ωB97M-V//ωB97X-D3(BJ) gives the gas-phase ion-pair formation e⁻ + PtMe2(PMe3) → PtMe(PMe3)⁺ + CH3⁻ + e⁻ (remark: not checked against measurements) a 0 K thermochemical threshold energy of 8.35 eV. HSE06 on r²SCAN geometries gives an O atom (bonded to 1 In, 1 Ga and 1 Zn; to 1 In, 1 Ga and 2 Zn without the defect; 3.64 Å from the defect) at interstitial H (charge -1; as a hydroxyl; nearest metals Zn at 2.6 Å, Zn at 2.7 Å, In at 2.7 Å, Ga at 3.0 Å and Zn at 3.2 Å) in amorphous In-Ga-Zn oxide (In:Ga:Zn = 2:1:2) (remark: such values missed their lab check; a learned potential made the glass; it may ionize in a larger cell; metals trap two of the electrons, and in HSE06 such forms are almost never as stable as charge +1; includes a lasting rearrangement of the glass) a ¹⁷O quadrupole coupling C_Q (eQV_zz/h) of 5.24 MHz. r²SCAN ΔSCF on r²SCAN+rVV10 geometries gives a C atom (bonded to H, 2 C and Ru, and to Hf of the surface) of intact adsorbed Ru(EtCp)2 on amorphous HfO2 with 6.7 F atoms/nm² (coverage 0.84 × 10¹⁴ cm⁻²) (remark: not checked against measurements; one small patch, and a learned potential made the glass; the surface is metastable, as it has a lower form) a core-level C 1s binding-energy shift (relative to C bonded to H, 2 C and Ru in gaseous Ru(EtCp)2, 1.43, 1.43 and 2.18 Å from its heavy neighbours) of 0.37 eV, an initial-state part of the C 1s shift (relative to C bonded to H, 2 C and Ru in gaseous Ru(EtCp)2, 1.43, 1.43 and 2.18 Å from its heavy neighbours) of 1.40 eV and a final-state (screening) part of the C 1s shift (relative to C bonded to H, 2 C and Ru in gaseous Ru(EtCp)2, 1.43, 1.43 and 2.18 Å from its heavy neighbours) of -1.03 eV. PBEsol on HSE06 geometries gives the Ir_{i} defect in β-Si3N4 (charge +2, spin 1/2, about Ci symmetry, nucleus: Si with 4 N at 1.70 to 1.78 Å, 2.84 Å from the atom with the most spin, mean of 2 alike) a Voronoi spin population of the atom of 0.001 electrons. DFT-PBEsol gives the band of the bend of OH bonded to Hf and Si (one mode per cell) at the reacting site after the step Ga-O-H* + HfCl4 → Ga-O-HfCl3* + HCl (earlier: GaMe3 binds at O-H and loses Me as CH4, then H2O replaces the grafted group's Me with OH, releasing CH4 (twice)) on SiO2(101) (α-cristobalite, 4.9 single silanols/nm²) (cell area 1.6 nm²) (remark: such values missed their lab check in r2SCAN+rVV10; another conformer than in r2SCAN+rVV10; the product may have lower forms) a harmonic wavenumber of 1013 1/cm. DFT-r2SCAN predicts that the In_{Mg} defect in ordered Mg0.5Zn0.5O in Pmc21 (alloy with ordered site occupancies) (remark: this charge state isn't settled) has a nearest-neighbour In–O distance, charge state 0 of 2.16 Å and an off-center distance of the In dopant, charge state 0 of 0.03 Å. DFT (LDA) gives layered hexagonal ZnO co-doped with 16.7 cat% Li and 16.7 cat% In, held flat (zero pressure, one Zn32Li8In8O48 SQS) (remark: not checked against measurements) a relative energy (wurtzite phase = 0) of 54.9 meV per formula unit. TASK gives a Si-site vacancy with H added, near the interface of SiO2 on the polar faces of 4H-SiC (0.7 Å from the SiO2/4H-SiC(0001) Si-face interface (interface 1), on the 4H-SiC side) (remark: one site in one model; the same calculation in HSE06 missed its lab check) a -2/-3 trap level above the valence band edge of 4H-SiC of 2.34 eV. rev-vdW-DF2 predicts that loss of one I atom from adsorbed SiHI3 to the surface, forming SiHI2* and I*, on Si-terminated Mo5Si3(110) (remark: it probably has a faster way to split; DFT didn't follow the whole path) has a breaking Si-I bond distance at the TS of 2.77 Å, a ν_imag of the transition state (magnitude, slab frozen) of 27 1/cm, a Bader charge on the adsorbate in the transition state (net) of -0.16 e and a zero-point energy correction to the forward activation energy of -0.01 eV. rev-vdW-DF2 on r²SCAN+rVV10 geometries predicts that the reaction Si-C + HBr → Si-Br + H-C of one molecule with one Si-C bond in Si40C44H60 model of a-SiC:H at 42 at% H (for cleavage of one typical Si–C bond of length 1.92 Å, Si center bound to 4 C, departing C bound to 2 H and 2 Si, angles at C of 103°, 109° and 120° to the bond) (remark: not checked against measurements; the glass is a bond-switching model) has an initial-state energy (molecule next to the bond) referenced to the free gas and the bare glass of 3.03 eV. r²SCAN ΔSCF predicts that a metal with a share of the trapped electrons at an O vacancy holding one H (charge -1; with two electrons trapped on metals) in amorphous In-Ga-Zn-O (In:Ga:Zn = 1:3:6) (remark: not checked against measurements; a learned potential made the glass; without the cell's charged background, about 0.2 eV higher per unit of positive charge; some sites may ionize in a larger cell; some sites aren't minima in HSE06; some sites include a lasting rearrangement of the glass; most sites are probably less stable than at charge +1) has a Ga 2p XPS binding-energy shift from the element's average in the defect-free film (mean over 23 Ga-occupied sites) of -0.56 eV, a Ga 2p BE shift vs. the defect-free film's Ga mean (lowest of 23 Ga sites) of -1.01 eV and a Ga 2p chemical shift with respect to the average Ga 2p binding energy in the defect-free film, highest of 23 sites where that atom is gallium of -0.13 eV. BEEF-vdW on rev-vdW-DF2 geometries predicts that an ordered monolayer of the thiol C6H5F9S (R-SH → RS* + ½ H2, R = 1H,1H,2H,2H-perfluorohexyl) on clean Pt(111) single-crystal surface (molecular coverage 3.75 nm⁻², 1 per periodic cell) (remark: this kind of calculation missed its lab check; such changes were mostly too negative) has a work function change upon coating of -0.21 eV. ωB97X-D3(BJ) gives the gas-phase reaction Mo(CO)5 + Si(OH)3(Si(OH)3) → Mo(Si(OH)3)2(CO)5 (second reactant: a molecular model of an oxygen vacancy, which is an Si-Si bond; surface modeled: silica) a Si–Si distance of the broken bond in the product of 2.90 Å, a Si–Si Mayer bond order in the product (cleaved bond) of 0.20, a length of the newly formed Mo–Si bond in the product of 2.57 Å, a Mayer's bond order for the new molybdenum-silicon bond in the reaction product of 0.68 and a Hirshfeld charge at the Mo center of the product of 0.15 e. r²SCAN with semicore states predicts that a Ga atom (bonded to 6 O at 1.92 to 2.16 Å) in amorphous In-Ga oxide (In:Ga = 1:2) (defect-free, quenched sample 8) (remark: such values missed their lab check; a learned potential made the glass) has a ⁷¹Ga NMR quadrupolar coupling parameter C_Q of 17.6 MHz. RPBE on r²SCAN geometries predicts that titanium vacancy migration in TiSi in Pnma (self-diffusion, lattice constants in the order a > c > b) (remark: not checked against measurements; activation energies built on it missed their lab check) has a barrier to long-range 3D migration of 3.30 eV. ωB97M-V//ωB97X-D3(BJ) gives gaseous AsMe2(NiPr2) (name: (diisopropylamino)dimethylarsine) (remark: not checked against measurements; the ion is at best metastable) an AIE of 7.13 eV. LDA on r²SCAN+rVV10 geometries predicts that (001)-oriented polar orthorhombic Hf0.5Zr0.5O2 (space group Pca2_1) between short-circuited tantalum-terminated TaN(111) electrodes (8 cation planes thick, ordered alloy, rock-salt TaN strained to fit the film, abrupt single-domain model, polarization counted from cubic fluorite, with 1/2 O removed for each outermost cation at its top interface, at the top electrode) (remark: the same calculation in r2SCAN+rVV10 missed its lab check; an electrode reconstructed; includes any change in the interface's bonding) has an n-type Schottky barrier for P away from the electrode relative to P toward it of 0.57 eV. DFT-r2SCAN gives an O atom (bonded to 1 In and 2 Ga; 2.84 Å from the defect) (the higher in coupling of 2 such) at an O vacancy holding two H (charge 0; as two H on metals; the missing O was bonded to 1 In and 2 Ga; nearest metals Ga at 1.8 Å, In at 2.2 Å, Ga at 2.4 Å, Ga at 3.4 Å and Ga at 3.8 Å) in amorphous In-Ga-Zn-O (In:Ga:Zn = 2:3:1) (remark: such values missed their lab check; a learned potential made the glass) a ¹⁷O quadrupole coupling C_Q (eQV_zz/h) of 5.42 MHz and a η (EFG) of 0.63. LAK on r²SCAN geometries predicts that a Zn atom (neighbours O at 1.93, 2.04 and 2.04 Å; H at 1.69 Å; nearest metal Zn at 2.70 Å; 1.69 Å from the defect) at an O vacancy holding one H (charge 0; as H on metal; the missing O was bonded to 1 Ga and 3 Zn; nearest metals Zn at 1.7 Å, Zn at 1.9 Å, Ga at 2.1 Å, Zn at 2.2 Å and In at 3.4 Å) in amorphous InGaZnO4 (remark: a learned potential made the glass; it may ionize in a larger cell; this form is never the stable one in HSE06) has a s-orbital spin population in the atom's PAW sphere of -0.005 electrons, a spin-up minus spin-down p occupancy of the atom's PAW sphere of 0.014 electrons and an on-site d spin population (PAW sphere) of 0.028 electrons. DFT-HSE06 predicts that a V_{O}-Ga_{Zr} pair in monoclinic ZrO2 (charge-state-specific ground-state geometry) (remark: the supercell may bias an open shell's anisotropy; not checked against measurements) has a sensitivity of the defect formation energy to biaxial tensile strain in the (001) plane, charge state +2, electron chemical potential at the VBM of 88 meV/% and a ∂E_form/∂ε for [100] uniaxial loading with free lateral relaxation, tensile strain positive, charge +2, Fermi energy at the VBM of 46 meV/%. HISS gives interstitial H in amorphous In-Si oxide (In:Si = 5:1) (remark: a learned potential made the glass; not checked against measurements) a std. dev. over sites of the lowest single-hop barrier for the proton to move to another O, charge +1 of 0.34 eV. DFT-PBEsol gives the Ti_Ir substitutional defect at the coincidence interface between IrAl(110) and O-terminated SiO2(0001) (α-quartz) (1 solute per 1.27 nm², 10:6 surface unit cell match, twist angle 0°, SiO2 strain 1.4% and -0.6%) (remark: the same calculation in r2SCAN missed its lab check; an idealized interface, with no sites tried inside the SiO2; the partner has distorted; the conductor would break within itself first; the fracture surfaces are metastable; the bare oxygen-rich face may have a lower form) a Rice-Wang change in cleavage work per impurity atom (negative when embrittling), impurity left on the IrAl side of the cleaved interface of 0.71 eV. DFT-r2SCAN predicts that an O atom (bonded to 2 Ga and 1 Zn; 3.43 Å from the defect) at an O vacancy with two H 3.4 and 5.8 Å away (charge +2; as one H on metal and a hydroxyl; the missing O was bonded to 2 Ga and 1 Zn; the metals nearest to the vacant site are Ga at 1.7 Å, Ga at 2.0 Å, Zn at 2.2 Å, Ga at 3.3 Å and Zn at 3.4 Å) in amorphous GaZnO_x (Ga/Zn = 2/1) (remark: not checked against measurements; a learned potential made the glass; includes a lasting rearrangement of the glass; without the cell's charged background, about 0.2 eV higher per unit of positive charge; with the core hole its sign may differ) has an O 1s binding energy shift in the initial-state approximation, relative to the O mean in the pristine film of 0.28 eV and a defect-induced initial-state shift in the O 1s binding energy of the same atom of 0.01 eV. rev-vdW-DF2 gives the reaction CF3C(O)CO* → CF3CO* + CO* on Ir(100) (remark: this method missed its lab check) an intrinsic activation energy of the surface step, from the adsorbed reactant of 0.14 eV. harmonic transition-state theory on r²SCAN+rVV10//rev-vdW-DF2 gives the NH3* → NH2* + H* step on the (001) face of Al/Cu-terminated η2-CuAl, indexed with b < c < a (remark: the same calculation in rev-vdW-DF2 missed its lab check on barriers) a log10 of the forward rate coefficient in s⁻¹ at 200 °C of 1.9, a log10 of the forward rate coefficient in s⁻¹ at 300 °C of 3.7, a log10 of the forward rate coefficient in s⁻¹ at 400 °C of 5.1, a log10 of the backward rate constant in site⁻¹ s⁻¹ at 300 °C and unit coverages of 1.5 and a log10 of the reaction probability per incident gas molecule at 300 °C of -1.6. DFT-r2SCAN gives a Ga atom (with a share of the trapped electrons; neighbours O at 1.87, 1.89 and 1.95 Å; nearest metal Ga at 2.39 Å; 4.68 Å from the defect) at interstitial H (charge -1; as a hydroxyl; nearest metals Ga at 2.4 Å, Zn at 2.5 Å, Zn at 2.5 Å, Ga at 2.6 Å and Ga at 2.7 Å) in amorphous GaZnO_x (Ga/Zn = 5/1) (remark: not checked against measurements; a learned potential made the glass; metals trap two of the electrons; includes a lasting rearrangement of the glass; without the cell's charged background, about 0.2 eV higher per unit of positive charge; with the core hole its sign may differ) a Ga 1s binding energy shift in the initial-state approximation, relative to the Ga mean in the pristine film of 0.15 eV and a defect-induced initial-state shift in the Ga 1s binding energy of the same atom of -0.24 eV. transition-state theory with Eckart tunneling on PBE0-D3(BJ)//ωB97X-D3(BJ) predicts that the gas-phase abstraction Ni(N,N,N',N'-tetramethylethylenediamine)Cl2 + NH2 → Ni(CH3N(CH3)CH2CHN(CH3)CH3)Cl2 + NH3 (tmeda: tetramethylethylenediamine) (remark: not checked against measurements; spin-contaminated) has a log10 k at 100 °C (high-pressure limit, k in cm³ molecule⁻¹ s⁻¹) of -24.6, a log10 k at 200 °C (high-pressure limit, k in cm³ molecule⁻¹ s⁻¹) of -22.4, a log10 k at 300 °C (high-pressure limit, k in cm³ molecule⁻¹ s⁻¹) of -20.9 and a log10 k at 400 °C (high-pressure limit, k in cm³ molecule⁻¹ s⁻¹) of -19.9. r²SCAN+rVV10 with HSE06 band edges gives the Ir_{Cd} defect in ordered Mg0.75Cd0.25Te in P-43m (alloy with ordered site occupancies) (remark: a charge may not be stable) a max. stable charge state q of 2 e. r²SCAN on HSE06 geometries predicts that a Ti_{Hf}-Al_{Zr} pair in ordered Hf0.5Zr0.5O2 in Pc (polar orthorhombic phase, Hf and Zr in alternate (001) planes, charge 0, spin 1/2, about C1 symmetry, nucleus: Zr with 7 O at 2.03 to 2.30 Å, 3.69 Å from the atom with the most spin) (remark: a lower, rearranged state exists; the isotropic part lacks core polarization; in a test radical the isotropic part was over 25% off the all-electron value) has a ⁹¹Zr anisotropic hyperfine coupling constant b (A∥ = a + 2b) of 0.15 MHz. DD-r²SCAN gives an O_{i}-Si_{Y} pair in cubic Y2O3 in Ia-3 (charge-state-specific ground-state geometry) (remark: not checked against measurements) a trace of the relaxation volume tensor for q = -1, E_F at the VBM of 3.3 Å3, a relaxation volume ΔV_rel of the -1 charge state, Fermi energy at the conduction band edge of -1.3 Å3, a lowest (most negative or least positive) strain derivative of the formation energy among defect orientations, (001) biaxial tension, charge state -1, Fermi level at the valence band maximum of -61 meV/%, a maximum dE_f/dε over defect orientations for biaxial tensile strain in the (001) plane, q = -1, E_F at the VBM of -10 meV/%, a lowest slope of formation energy vs. tensile strain among defect orientations, uniaxial stress along [110], charge -1, Fermi level at the valence band maximum of -98 meV/% and a maximum strain derivative of the defect formation energy over orientations, uniaxial tension along [110], charge state -1, Fermi level at the VBM of 84 meV/%. LAK on r²SCAN geometries predicts that an O atom (neighbours Zn at 1.96 Å (which has 3 O), Zn at 2.02 Å (4 O), In at 2.19 Å (6 O), Ga at 2.23 Å (6 O), In at 2.37 Å (4 O); 3.15 Å from the defect) at an O vacancy with one H 3.1 Å away (charge 0; as H on metal; the missing O was bonded to 2 Ga and 1 Zn; the metals nearest to the vacant site are In at 1.9 Å, Zn at 2.2 Å, Ga at 2.7 Å, In at 3.0 Å and Ga at 3.1 Å) in amorphous In-Ga-Zn oxide (In:Ga:Zn = 1:1:2) (remark: a learned potential made the glass; it may ionize in a larger cell; this form is never the stable one in HSE06) has a s-orbital spin population in the atom's PAW sphere of 0.011 electrons and a spin-up minus spin-down p occupancy of the atom's PAW sphere of 0.089 electrons. HISS gives Ga_Al near the a-Al2O3/a-InGaZnO4 interface (2.0 Å into the amorphous Al2O3 from interface 2, at a site bonded to 4 O, Fermi level at the VBM of amorphous InGaZnO4, against α-Ga and fcc Al) (remark: one site in one model; a hybrid's energy for a metal is a doubtful reference; not checked against measurements) a formation energy of the defect with charge q = 0 of 3.19 eV.